First-principles data

crystal & space group & case & theory & remark & ionization energy [eV] & experiment \\
\hline
In$_7$GeIrO$_8$(110) surface & F-43m & a half-occupied layer of In$_4$O$_2$ termination above O, from the bulk band edges & DFT (r2SCAN) & - & 4.88 & - \\
MoSbOF9 & P21/c & (10-2) surface, ending in F over F, from the bulk band edges & hybrid DFT (HSE06) & - & 11.44 & - \\
BaCuSi$_2$O$_6$(001) surface & I4/mmm & a half-occupied layer of Ba termination above CuO$_4$, from the bulk band edges & DFT (r2SCAN) & - & 3.52 & - \\
ordered SrSn$_{0.5}$Ge$_{0.5}$Te$_2$(001) surface & P2/m & a half-occupied layer of SnGe termination above 2 Te, from the bulk band edges & hybrid DFT (HSE06) & - & 4.86 & - \\
ZnBe$_3$Te$_4$(110) surface & P-43m & ZnBeTe$_2$ termination above Be$_2$Te$_2$, from the bulk band edges & hybrid DFT (HSE06) & - & 5.60 & - \\
Y$_3$AgO$_6$(1-10) surface & P-1 & O termination above O and O, from the bulk band edges & hybrid DFT (HSE06) & - & 7.15 & - \\
NiAs-type BaO(10-12) surface & - & Ba termination above 2 O, from the bulk band edges & DFT (r2SCAN) & - & 3.30 & BaO (Fm-3m): ionisation energy 5 eV (photoemission threshold) \\
ZnGaON(010) surface & Pmc2$_1$ & O termination above Ga, from the bulk band edges & hybrid DFT (HSE06) & - & 6.45 & - \\
painite (CaAl$_9$ZrO$_{15}$(BO$_3$)) & - & (10-10)-oriented surface, 2 O termination above O and 3 O, from the bulk band edges & hybrid DFT (HSE06) & - & 8.88 & - \\
SrRh$_2$O$_4$(010) surface & Pmmn & a half-occupied layer of Sr termination above 2 O, from the bulk band edges & hybrid DFT (HSE06) & - & 2.39 & - \\
MoSb$_2$O$_6$(100) surface & P-1 & Sb termination above O and O, from the bulk band edges & DFT (r2SCAN) & - & 5.37 & - \\
K$_2$MnS$_2$(130) surface & Ibam & K termination above a half-occupied layer of S and KS, from the bulk band edges & hybrid DFT (HSE06) & - & 3.52 & - \\
Ge3As2Se6 & R-3m & (0001) surface, ending in Se over As, from the bulk band edges & hybrid DFT (HSE06) & - & 4.84 & - \\
wurtzite-derived Mg$_2$PN$_3$(010) surface & - & N termination above Mg$_2$P, from the bulk band edges & DFT (r2SCAN) & - & 4.92 & - \\
double perovskite Sr$_2$TmSbO$_6$(001) surface & - & O termination above 2 Sr, from the bulk band edges & hybrid DFT (HSE06) & 4f levels left out & 5.35 & - \\
K$_2$AuBi(100) surface & Cmcm & K termination above AuBi, from the bulk band edges & hybrid DFT (HSE06) & - & 2.14 & - \\
Ba3CaRuO6 & R-3c & (01-12) surface, ending in O over BaCa, from the bulk band edges & DFT (r2SCAN) & - & 2.65 & - \\
LiCa$_2$C$_3$H(110) surface & P4/mbm & Ca termination above C, from the bulk band edges & DFT (r2SCAN) & - & 3.21 & - \\
ordered Mg$_{0.25}$Cd$_{0.75}$Te(110) surface & P-43m & MgCdTe$_2$ termination above Cd$_2$Te$_2$, from the bulk band edges & hybrid DFT (HSE06) & - & 5.90 & - \\
C$_{14}$H$_{28}$Cu$_2$O$_{20}$(010) surface & P-1 & H (out of HO) termination above H, H (out of H$_2$O), HO (out of H$_2$O), O (out of HO) and H, from the bulk band edges & hybrid DFT (HSE06) & - & 6.02 & - \\
TlGaI4 & P21/c & (100) surface, ending in 2 I over Tl, from the bulk band edges & hybrid DFT (HSE06) & - & 6.77 & - \\
inverse spinel CuGa$_2$O$_4$(101) surface & Imma & a half-occupied layer of Cu termination above Ga, from the bulk band edges & hybrid DFT (HSE06) & - & 6.87 & - \\
InGa7N8 & Cm & (001) surface, ending in Ga2N2 over InGaN2, from the bulk band edges & hybrid DFT (HSE06) & - & 6.67 & - \\
Mg2HgZn2Se5 & I-4m2 & (001) surface, ending in half a plane of Hg over Se, from the bulk band edges & hybrid DFT (HSE06) & - & 5.85 & - \\